Task: estimate the r²SCAN+rVV10 result for co-substituted orthorhombic HfO2 (space group Pbcn, No. 60) with cation-site occupancies of 3.12% La and 3.12% Y and 1.56% of the O sublattice unoccupied to balance the charge (cell and ions relaxed to zero stress, single Hf30LaYO63 SQS cell).
Answer: effective coordination number of La 5.5, mean bond length of La 2.375 Å, effective coordination number of Hf 5.7, mean bond length of Hf 2.078 Å, effective coordination number of Y 5.8 and mean bond length of Y 2.235 Å

Task: estimate the rev-vdW-DF2 result for the band of the Hf-O stretch of OH bonded to Hf and Zr (mixed with the skeletal bend at Zr bonded to three Cl and two O; one mode per cell) at the reacting site after the step Hf-O-H* + ZrCl4 → Hf-O-ZrCl3* + HCl (earlier: HfCl4 binds at O-H and loses Cl as HCl, then H2O replaces the grafted group's Cl with OH, releasing HCl (three times)) on hydroxylated α-cristobalite SiO2(101) (single silanols, 4.9 OH/nm²) (1.6 nm² supercell) (remark: such values missed their lab check in r2SCAN+rVV10; the product may have lower forms).
Answer: harmonic wavenumber 522 cm-1

Task: estimate the r²SCAN+rVV10 on rev-vdW-DF2 geometries result for an ordered monolayer of the alcohol C8H18O (R-OH → RO* + ½ H2, R = octyl) on bare Cu(100) (3.94 molecules per nm², 1 per cell) (remark: not checked against measurements).
Answer: reaction energy per molecule (from the uncoated surface and the gas, negative if favourable) -1.21 eV and work function of the uncoated surface 4.66 eV

Q: What does rev-vdW-DF2 give for the band of the O-H stretch of hydrogen-bonded OH bonded to two Hf (the lower in wavenumber of 2 such; one mode per cell) at the reacting site after the step O-H* + SiCl4 → O-SiCl3* + HCl on hydroxylated m-HfO2(-111) surface (OH coverage: 2.3 nm⁻² terminal, 2.3 nm⁻² bridging) (1.3 nm² supercell) (remark: the product may have lower forms)?
A: The mean length of the stretching bonds is 1.005 Å.

Q: What does PBEsol on r²SCAN geometries give for a single interstitial Ti atom in a-AlN (+4 charge state, Fermi level at the middle of the gap, averaged over supercells using the most stable site in each) (remark: not checked against measurements; a learned potential made the glass)?
A: The solution energy (against bulk Ti) is 1.11 eV and the solution energy (against a free Ti atom) is -4.71 eV.

Q: What does LAK with a full core hole on r²SCAN geometries give for an O atom (neighbours Zn at 1.99 Å (which has 4 O), Zn at 2.07 Å (4 O), In at 2.10 Å (5 O), In at 2.11 Å (5 O)) in a-InZnO (In:Zn = 1:2) (undefected host, quenched structure no. 6, broadening width 1 eV, energies corrected to reproduce the experimental peak in ZnO) (remark: such values missed their lab check; a learned potential made the glass)?
A: The onset of the O K-edge absorption (where the cross-section reaches 0.25 Mb) is 531.78 eV, the centroid of the O K-edge absorption (over 528 to 548 eV) is 538.44 eV, the peak energy of the O K-edge absorption (1st of 3 peaks) is 533.7 eV, the peak energy of the O K-edge absorption (2nd of 3 peaks) is 535.5 eV and the peak energy of the O K-edge absorption (3rd of 3 peaks) is 538.2 eV.

Q: What does DD-PBE0 on HSE06 geometries give for a complex of F substituting for O and Al substituting for Sn in rutile tin dioxide (P42/mnm) (charge +1, spin 1/2, about Cs symmetry, nucleus: Sn with 6 O at 2.05 to 2.11 Å, 4.62 Å from the atom with the most spin, mean of 2 alike)?
A: The net spin on the atom (in its Voronoi cell) is 0.000 electrons.

Q: What does r²SCAN give for GB diffusion of P in the Σ5 (310)[001] symmetric tilt GB of fcc Ir (remark: this method missed its lab check)?
A: The activation energy including any defect formation (along [001]) is 1.61 eV, the activation energy including any defect formation (along [1-30]) is 1.64 eV, the activation energy in the easiest direction minus the bulk's is -0.52 eV and the activation energy in the easiest direction minus the bulk's, plus the segregation energy is -2.88 eV.

Task: estimate the r²SCAN ΔSCF on r²SCAN+rVV10 geometries result for an O atom (bonded to C; one of 3 alike) of intact adsorbed Cr(CO)6 on clean (110) surface of molybdenum (surface coverage 0.89 nm⁻²) (remark: not checked against measurements).
Answer: initial-state part of the O 1s shift (relative to O bonded to C in gaseous Cr(CO)6, after adding the adsorbate-free surface's work function) -0.24 eV

Task: estimate the LC-ωPBE-D3(BJ)/SMD//B3LYP-D4 with no outer waters result for the aqueous conversion of [Fe(C2H3O2)3(H2O)3] (octahedral, sextet, ligand bound by 3 carboxyl O) to [Fe(C2H3O2)3(H2O)] (octahedral, sextet, ligand bound by 5 carboxyl O) (balanced by liquid water; ligand, in any protonation state: acetate) (remark: not checked against measurements).
Answer: standard Gibbs energy change at 25 °C -6.6 kJ/mol

Task: estimate the HSE result for a complex of H at an interstitial site and a Cd-site vacancy in sphalerite-type cadmium telluride (lowest-energy structure taken separately for each charge) (remark: not checked against measurements).
Answer: transition level above valence band (+1/-1) 0.30 eV, pressure coefficient of the transition level's height above the valence band (+1/-1) -89 meV/GPa and pressure coefficient of the transition level's depth below the conduction band (+1/-1) 175 meV/GPa

Q: What does HSE06-D3(BJ)//r²SCAN+rVV10 give for the reaction AlCH3(g) → AlCH3* (adsorption of a growth species) on H-covered InN(0001) (H on three top atoms in four, 1.30 nm² cell) (remark: not checked against measurements)?
A: The adsorption energy (negative if bound) is -3.16 eV.

Task: estimate the PBEsol + non-self-consistent spin-orbit coupling on rescaled r²SCAN geometries result for a freestanding 1.17 nm thick membrane with (101) surface orientation, made of ditantalum silicide (Ta2Si) (I4/mcm) (atomic layers: 18, termination: Ta on Si (both faces), unrelaxed first interlayer spacing: 0.34 Å, temperature: 300 K, current direction: [1-1-1]) (remark: not checked against measurements).
Answer: ballistic conductance per width (Fermi level shifted by -0.2 eV) 3.85 G₀/nm, ballistic conductance per width (Fermi level shifted by -0.1 eV) 3.29 G₀/nm, ballistic conductance per width (Fermi level shifted by +0.1 eV) 3.81 G₀/nm and ballistic conductance per width (Fermi level shifted by +0.2 eV) 3.88 G₀/nm

Task: estimate the DD-RSH-CAM result for vanadium substituting for Zn in MgZn3Se4 (P-43m) (ordered phase of the alloy) (remark: this method missed its lab check on levels).
Answer: zero phonon line (electron capture at charge +1) 1.86 eV, relaxation energy (electron capture at charge +1) 0.53 eV, mean phonon energy (electron capture at charge +1) 26 meV, lower bound on the Huang Rhys factor (electron capture at charge +1) 20.4, classical barrier to nonradiative capture (electron capture at charge +1) 0.83 eV and emission peak if radiative (electron capture at charge +1) 1.33 eV

Q: What does HSE06 ΔSCF on r²SCAN geometries give for B on Be's site next to a vacancy of O in wurtzite BeO (P63mc) (charge +1, atom: O with 1 B at 1.53 Å and 3 Be at 1.71 to 1.74 Å, 1.5 Å from the defect) (remark: such values missed their lab check)?
A: The core-level O 1s binding-energy shift (relative to the perfect crystal) is 1.23 eV.

Q: What does CCSD(T)//ωB97X-D3(BJ) give for the gas-phase dissociative ionization e⁻ + Ta(NtBu)(NH2) → Ta(NtBu) + NH2⁺ + 2 e⁻ (remark: not checked against measurements; spin-contaminated)?
A: The thermochemical threshold energy at 0 K is 15.22 eV.

Q: What does PBEsol on r²SCAN geometries give for Be solute in diniobium nitride (Nb2N) (P-31m) (Δμi ≤ 0 and vacancy E_f ≥ 0 as the only bounds on the rich limits, no limits from other compounds) (remark: the same calculation in r2SCAN missed its lab check)?
A: The equilibrium activation energy of diffusion by Nb vacancies, from its most stable site (Nb-rich) is 6.84 eV and the equilibrium activation energy of diffusion by Nb vacancies, from its most stable site (N-rich) is 3.90 eV.

Q: What does PBE0-D3(BJ) on r²SCAN+rVV10 geometries give for the reaction Nb-O + NH3 → Nb-NH2 + H-O of one molecule with one Nb-O bond in amorphous Nb2O5 (mean over 3 typical bonds) (remark: the same calculation in r2SCAN+rVV10 missed its lab check on reaction energies; a learned potential made the glass; the search is unsure in glasses with a metal; at some sites the attacked bond doesn't fully break)?
A: The reaction energy (from the free gas and the empty glass, negative if favourable) is 0.40 eV.

Q: What does PBEsol ΔSCF on r²SCAN+rVV10 geometries give for an N atom (in C6H18N3Ta; bonded to 2 C and Ta; N-C 1.46 Å, N-Ta 1.94 Å) of the adsorbed product of the step O-H* + O-Ta(NMe2)4* → (O)2Ta(NMe2)3* + HNMe2 (earlier: Ta(NMe2)5 binds at O-H and loses NMe2 as HNMe2) on amorphous InGaZnO4 with a surface OH density of 6.9 nm⁻² (surface coverage 0.86 nm⁻²) (remark: not checked against measurements; one small patch, and a learned potential made the glass; the surface is metastable, as it has a lower form; the product may have lower forms)?
A: The core-level N 1s binding-energy shift (relative to N bonded to 2 C and Ta in gaseous Ta(NMe2)5, a mean over 5 such atoms) is 0.93 eV.

Task: estimate the PBE0-D3(BJ) on r²SCAN+rVV10 geometries result for the reaction Si-Si + HCl → Si-Cl + H-Si of one molecule with one Si-Si bond in silicon-rich amorphous SiN:H network in which H makes up 13% of the atoms (Si52N56H16 cell) (scission of a representative 2.28 Å Si–Si bond, attacked end attached to 2 N and 2 Si, leaving end to 2 N and 2 Si at 86°, 102° and 119° relative to the scissile bond) (remark: not checked against measurements; the glass is a bond-switching model).
Answer: energy of the molecule beside the bond before it reacts (relative to the free gas and the empty glass) 0.18 eV

Q: What does LAK on r²SCAN geometries give for an O atom (bonded to 4 Ga; to 3 Ga without the defect; 3.50 Å from the defect) at an O vacancy (charge +2; the missing O was bonded to 3 Ga; nearest metals Ga at 1.9 Å, Ga at 1.9 Å, Ga at 2.1 Å, Ga at 3.2 Å and Zn at 3.5 Å) in amorphous Ga-Zn oxide (Ga:Zn = 2:1) (remark: such values missed their lab check; a learned potential made the glass; includes a lasting rearrangement of the glass)?
A: The quadrupole coupling C_Q of ¹⁷O is 3.50 MHz.

Task: estimate the r²SCAN+rVV10//rev-vdW-DF2 result for the reaction PtO(acac)* → PtO* + acac* on Pt(111) (acac: acetylacetonate) (remark: this method puts whole depositions too far uphill).
Answer: reaction energy (each species adsorbed separately) 0.56 eV

Task: estimate the HSE06 on r²SCAN geometries result for an interstitial Ag in 42% H a-SiC:H (charge state +1, averaged over cells) (remark: not checked against measurements; the glass is a bond-switching model).
Answer: barrier to migrate 10 Å from its lowest site 0.82 eV

Q: What does r²SCAN give for zinc blende Zn0.67Mg0.33O with Ge on 4.17% of the cation sites and compensating vacancies on 4.17% of the cation sites (stress-free, one quasi-random Zn28Mg16Ge2O48 cell) (remark: not checked against measurements)?
A: The lattice constant a is 4.564 Å.

Task: estimate the RPBE on r²SCAN geometries result for vacancy-mediated migration of Ag in zirconium diboride (ZrB2) (P6/mmm) (Zr-substitutional, in a pair with V_Zr, rich limits at Δμi = 0 or zero vacancy formation energy, whichever is reached first, without other compounds) (remark: the same calculation in r2SCAN missed its lab check; may not be converged with the cell's size; diffusion in real samples may be far faster).
Answer: activation energy of diffusion with equilibrium vacancies (Zr-rich) 9.53 eV and activation energy of diffusion with equilibrium vacancies (B-rich) 6.54 eV

Task: estimate the DD-r²SCAN result for La on Al's site next to a vacancy of O in α-Al2O3 (R-3c) (net spin 0 μB at charge 0 and 1 μB at charge -1).
Answer: transition level above valence band (0/-1) 8.05 eV and transition level below conduction band (0/-1) 2.10 eV

Q: What does ωB97M-V/SMD//B3LYP-D4 give for the aqueous cleavage of the Si-O bond of SiF-O at a corner of the prism Si6O9, on the edge between its two triangles, whose other corners bear H (a cluster model of SiO2) by HF2⁻ (3 additional explicit water molecules, 1 M etchant, associative mechanism) (remark: this method missed its lab check)?
A: The Gibbs energy barrier at 25 °C (largest rise from the reactants or any minimum reached first) is 35.3 kJ/mol, the log10 of the Eyring rate per bond in s⁻¹ (25 °C, 1 mol/L of etchant) is 6.6 and the log10 of the second-order Eyring rate constant per bond in L mol⁻¹ s⁻¹ (25 °C, dilute limit) is 6.6.

Task: estimate the PBEsol on r²SCAN+rVV10 geometries result for an isolated slab with 8 metal-atom layers built from bulk ferroelectric Pca21 Hf0.5Zr0.5O2 in the (101) orientation (P along c, Hf/Zr alternating planes, +P face with 1 additional O²⁻ and −P face missing 1 O²⁻ per 37 Å² cell) (remark: not checked against measurements; includes the effect of the field from its faces' net charge; the bare film is only metastable; it may have no barrier to the lower form; only metastable).
Answer: energy change from the bare film (per pair of charges put on the faces, negative if favorable) 0.488 eV

Q: What does r²SCAN with half a core hole give for an O atom (neighbours In at 2.05 Å (which has 4 O), In at 2.16 Å (6 O), In at 2.38 Å (6 O), In at 2.41 Å (6 O); 1.82 Å from the defect) at an O vacancy (charge +2; the missing O was bonded to 3 In; nearest metals In at 2.2 Å, In at 2.4 Å, In at 2.6 Å, In at 3.2 Å and Zn at 3.3 Å) in a-InZnO (In:Zn = 2:1) (convolved with a 1 eV broadening function, energies calibrated on the observed peak of ZnO) (remark: not checked against measurements; a learned potential made the glass)?
A: The peak cross-section of the O K-edge absorption (1st of 3 peaks) is 1.41 Mb, the peak cross-section of the O K-edge absorption (2nd of 3 peaks) is 0.73 Mb and the peak cross-section of the O K-edge absorption (3rd of 3 peaks) is 0.72 Mb.

Task: estimate the HISS result for a regular Si-Si bond with added NH near the interface of SiO2 on relaxed Si0.25Ge0.75(001) (0.7 Å deep in Si0.25Ge0.75, measured from interface 2) (remark: one site in one model; a lower structure may be missing; not checked against measurements).
Answer: binding energy (positive if bound) relative to a free NH radical (charge 0 before and after) 4.81 eV, binding energy (positive if bound) relative to a free NH radical (Fermi level at the VBM of Si0.25Ge0.75) 4.81 eV, binding energy (positive if bound) relative to a free NH radical (Fermi level at mid-gap of Si0.25Ge0.75) 4.81 eV and binding energy (positive if bound) relative to a free NH radical (Fermi level at the CBM of Si0.25Ge0.75) 4.81 eV

Task: estimate the BEEF-vdW on rev-vdW-DF2 geometries result for an ordered monolayer of C6H6O (R-OH → RO* + ½ H2, R = phenyl) on bare Rh(111) (4.02 molecules per nm², 2 per cell) (remark: this kind of calculation missed its lab check; such changes were mostly too negative; a ring has leant over, and binds through its carbons).
Answer: change in work function on coating -0.69 eV

Task: estimate the PBE0-D3(BJ)//ωB97X-D3(BJ) result for the product complex of the gas-phase protolysis WOCl3F + HCl → WOCl4 + HF (singlet) (remark: not checked against measurements).
Answer: enthalpy at 298 K relative to the separated reactants -7.5 kJ/mol